Simulation summary

Task: estimate the r²SCAN+rVV10 result for a surface N atom (bonded to 2 Si, and to Hf of the adsorbate; 1.5 Å below the adsorbate-free surface's top heavy atom) beside the adsorbed product of the step N-H* + N-Hf(NH2)3* → (N)2Hf(NH2)2* + NH3 (earlier: HfCl4 binds at N-H and loses Cl as HCl, then NH3 replaces the grafted group's Cl with NH2, releasing HCl (three times)) on β-Si3N4 (0001) with surface densities of 6.0 nm⁻² for NH2 and 6.0 nm⁻² for NH (adsorbed at a surface density of 0.67 × 10¹⁴ per cm²) (remark: the product may have lower forms).
Answer: length of the N–Si bond 1.67 Å and d(N–Hf_ads) 2.11 Å

Q: What does PBEsol at r²SCAN's lattice give for Mg on Si's site next to N on O's site in alpha-quartz SiO2 [P3221] (charge -1, C1 symmetry)?
A: The nitrogen–silicon bond distance in the defect center is 1.749 Å.